First-principles data

| crystal | symmetry | system | functional | remark | result |
|---|---|---|---|---|---|
| cobalt disilicide | Fm-3m | Nb_{Co} center, element-rich limits at μ_i = μ_i(pure element) or where a vacancy formation energy reaches zero, other compounds neglected | PBEsol on r2SCAN geometries | not checked against measurements | solution energy (Co-rich, Nb from bulk Nb) 2.90 eV; solution energy (Si-rich, Nb from bulk Nb) 1.17 eV |
| perovskite-phase BaTiO3 with Zn occupying 1 of the Ti sites and La occupying 2 of the Ba sites in 8 formula units | - | single-domain Cm phase, lowest-energy configuration sampled, clamped at its stress-free lattice, 0 K, pseudocubic axes ordered a ≤ b ≤ c | DFT (LDA) | the same calculation in r2SCAN+rVV10 missed its lab check; the cell is polar, so this may be a frozen ferroelectric's response | permittivity between fields of ±1 MV/cm (along a) 171; polarization induced by 1 MV/cm (along a, in the stiffer sense) 13.40 μC/cm²; energy density stored at 1 MV/cm (along a, in the stiffer sense) 4.99 J/cm³; polarization induced by 1 MV/cm (along a, in the softer sense) 16.78 μC/cm²; energy density stored at 1 MV/cm (along a, in the softer sense) 5.36 J/cm³ |